When a neutral In monovacancy (V_In) in tetragonal BaInP (P4/nmm, no. 129) (supercell of 24 atoms) is calculated with DFT (PBEsol) (remark: doubtful: the average over energy may be far from the value at the Fermi level itself, and can even change the other way), the density of states N(E) averaged over approximately E_F ± 0.4 eV is 0.502 states/eV per atom. When Al on the Fe site (Al_Fe) in cubic BaFeO3 (Pm-3m, no. 221) (1-in-7 replacement) is calculated with r2SCAN meta-GGA, the density of states N(E) averaged over approximately E_F ± 0.4 eV is 0.228 states/eV per atom, the spin polarization near E_F is -6.09 %, the cell spin magnetic moment is 23.12 μ_B and the max. atomic spin moment m_s is 3.154 μ_B. When a neutral Si antisite on the W site (Si_W) in orthorhombic Ge3MoSiW (Amm2, no. 38) (supercell of 36 atoms) is calculated with r2SCAN+SOC, the density of states N(E) averaged over approximately E_F ± 0.4 eV is 0.287 states/eV per atom. We ran HSE06 hybrid DFT on Sc on the Y site (Sc_Y) in tetragonal GaIr2SiY (P4/nmm, no. 129) (1-in-8 replacement) and found that its density of states N(E) averaged over approximately E_F ± 0.4 eV is 0.299 states/eV per atom. When tetragonal Bi2CSc4 (I4/mmm, no. 139) is calculated with HSE06 hybrid DFT, the density of states N(E) averaged over approximately E_F ± 0.4 eV is 0.616 states/eV per atom. When tetragonal FeV3 (P4/mmm, no. 123) is calculated with OFR2, the density of states N(E) averaged over approximately E_F ± 0.4 eV is 0.774 states/eV per atom. When a neutral P vacancy (site 3 of 4) in CrSi4P4 (P1) (36-atom cell) is calculated with HSE06 hybrid DFT, the density of states N(E) averaged over approximately E_F ± 0.4 eV is 0.133 states/eV per atom, the spin polarization near E_F is -59.09 %, the cell spin magnetic moment is 11 μ_B and the max. atomic spin moment m_s is 3.146 μ_B. When Bi on the Sn site (Bi_Sn) in cubic Pd3S2Sn2 (I213, no. 199) (1-in-8 replacement) is calculated with DFT-LDA, the density of states N(E) averaged over approximately E_F ± 0.4 eV is 0.333 states/eV per atom.